First-principles data

SrAuBi2 in Cmcm by r²SCAN+rVV10 -> electronic density of states N(EF) with SO coupling 0.35 per eV per atom
ordered GaAs0.25P0.75 in #215, conduction electrons by r²SCAN+SOC -> maximum power factor divided by relaxation time at 300 K 21 ×10¹⁰ W/(m K² s), maximum power factor divided by relaxation time at 600 K 73 ×10¹⁰ W/(m K² s), maximum power factor divided by relaxation time at 900 K 140 ×10¹⁰ W/(m K² s)
LiGa in Fd-3m, electrons by HSE06+SOC -> Seebeck coefficient α for a doping density of 1e+18/cm³ at 300 K -2 μV/K, Seebeck coefficient α for a doping density of 1e+19/cm³ at 300 K -3 μV/K, Seebeck coefficient α for a doping density of 1e+20/cm³ at 300 K -11 μV/K, Seebeck coefficient α for a doping density of 1e+21/cm³ at 300 K -43 μV/K
BaIn2Si3O10 in #11, at 600 K by DFT-r2SCAN -> a-axis lattice thermal conductivity 2.1 W/m·K, κL,b 1.9 W/m·K, c-axis lattice thermal conductivity 2.4 W/m·K